RPBE//rev-vdW-DF2 predicts that the reaction HCOOH* → HCO* + OH* on Rh(111) precovered with 9.9 F per nm² (1.01 nm² cell) (remark: the layer rearranges into a higher form than its reference, and a lower one may exist; the clean surface's value is doubtful) has an ETS(covered) − ETS(clean), both relative to the gas phase of 1.10 eV.

r²SCAN+rVV10//rev-vdW-DF2 gives N2H4 decomposition (N2H4* → 2 NH2*) on Ir(111) predosed with 1.2 EtCp per nm² (lateral cell area: 1.61 nm²) (remark: the same calculation in rev-vdW-DF2 missed its lab check on clean surfaces' barriers; the clean surface's cell may differ in width) an ETS(covered) − ETS(clean), both relative to the gas phase of 0.48 eV.

r²SCAN+rVV10//rev-vdW-DF2 predicts that the reaction Cu(hfac)(cod)* → Cu(hfac)* + cod* on Al-terminated θ-CuAl2(001) precovered with 15.9 Al per nm² (1.83 nm² cell, cod: 1,5-cyclooctadiene, hfac: hexafluoroacetylacetonate) (remark: the same calculation in rev-vdW-DF2 missed its lab check on clean surfaces' barriers; the saddle has no imaginary mode on a rigid slab; the surface itself rearranges; it binds differently on the clean surface) has an ETS(covered) − ETS(clean), both relative to the gas phase of -0.15 eV.

rev-vdW-DF2 predicts that the reaction TiI4* → TiI3* + I* on Si-terminated C54-TiSi2(111) precovered with 8.8 CH3 per nm² (1.36 nm² cell) (remark: this method missed its lab check on clean surfaces' barriers; the surface itself rearranges; the layer rearranges into a higher form than its reference, and a lower one may exist; may include a further rebuilding of the surface; it binds differently on the clean surface; the clean surface's value is doubtful) has an ETS(covered) − ETS(clean), both relative to the gas phase of 2.25 eV.

optB88-vdW//rev-vdW-DF2 predicts that the reaction SiH3N(CH3)2* → N(CH3)2* + SiH3* on Si-terminated CoSi2(111) precovered with 3.4 (EtCp) per nm² (lateral cell area: 1.49 nm²) (remark: the same calculation in rev-vdW-DF2 missed its lab check on clean surfaces' barriers; the layer has a lower arrangement that the search missed; it binds differently on the clean surface; the clean surface's cell may differ in width; the clean surface's value is doubtful) has an ETS(covered) − ETS(clean), both relative to the gas phase of 1.12 eV.

optB88-vdW//rev-vdW-DF2 gives *SiH(CH3)3 → *Si(CH3)3 + *H on Ru(0001) predosed with chlorine to 5.9 atoms nm⁻² (lateral cell area: 1.02 nm²) (remark: the same calculation in rev-vdW-DF2 missed its lab check on clean surfaces' barriers; the clean surface's value is doubtful; it binds differently on the clean surface) an ETS(covered) − ETS(clean), both relative to the gas phase of -0.14 eV.

rev-vdW-DF2 predicts that SiH3Cl(ads) → SiH2Cl(ads) + H(ads) on Mo3Si(110) (Si termination, I precoverage 5.9 nm⁻²) (lateral cell area: 1.35 nm²) (remark: this method missed its lab check on clean surfaces' barriers; the layer rearranges into a higher form than its reference, and a lower one may exist; getting through the layer probably has a higher barrier; it binds differently on the clean surface) has an ETS(covered) − ETS(clean), both relative to the gas phase of 1.89 eV.

rev-vdW-DF2 gives the reaction cyclo[C(CC)CHCHCHCH]* → CHCHCHCHCCC* on Mo(110) precovered with 10.7 O per nm² (lateral cell area: 1.12 nm²) (remark: this method missed its lab check on clean surfaces' barriers; the layer has a lower arrangement that the search missed; the barrier may be far too high, as the path may not begin at the reactant's lowest pose; the layer rearranges into a higher form than its reference, and a lower one may exist) an ETS(covered) − ETS(clean), both relative to the gas phase of 2.88 eV.